First-principles data

In4Al2NP5 (Pm); HISS; atomic volume 21.6 Å^3/atom